Simulation summary

GaTi2Sn8TaO16 in C222 by r2SCAN+U -> V/N 15.6 Å^3/atom
Li4CuGa2SbS8 in P-42m, No. 111, (1 0 1)-oriented surface by r2SCAN+rVV10 -> surface energy per unit area 0.67 J/m2
CuInW2O8 in C2/c, No. 15, (0 1 0)-oriented surface, slab: large by the study of adsorption in HSE06+D4 (starting from r2SCAN's structures) -> E_ads of CO (HSE06+D4) -0.92 eV
Ca3Ni3Au2 in R-3m by DFT (r2SCAN) -> total magnetic moment per atom 0.00 μ_B/atom
V2Mo3O12 in P21/c by r2SCAN+rVV10 -> formation energy from the elements -2.28 eV/atom
Cr2B9P13 in P3m1, No. 156 by DFT (r2SCAN) -> bulk modulus K 164 GPa
Mg3B4 in R-3m by DFT (r2SCAN) -> formation energy from the elements -0.15 eV/atom
FeVW6Se16 in Pmm2 by r2SCAN+rVV10 -> ρ_calc 8.30 g cm⁻³, energy of cohesion 4.87 eV/atom, DOS(EF) 0.108 per eV per atom
Ti3B2O in Cmmm, No. 65 by DFT (r2SCAN) -> formation energy from the elements -1.53 eV/atom
PKU-5 (Al4B6O15) by hybrid DFT (HSE06) -> calculated bandgap 7.76 eV
K2CuCrF6 in Fm-3m, No. 225 by a learned potential, on slabs that it relaxed and DFT didn't -> weighted surface energy ⟨γ⟩ from the Wulff construction (slabs optimised with an ML potential, not with DFT) 0.41 J/m2, Wulff area fraction of the main facet family from slabs relaxed with a machine-learning potential but not with DFT 78 %, flatness of the Wulff construction from slabs optimized with a machine-learned interatomic potential and not with DFT 1, elongation of the Wulff construction from slabs optimized with a machine learning interatomic potential but not with DFT 1, ECS sphericity from MLFF-relaxed slabs without DFT relaxation 0.91
Zr3Pt2CuIn2Sb in Amm2 by DFT (r2SCAN) -> total magnetic moment per atom 0.00 μ_B/atom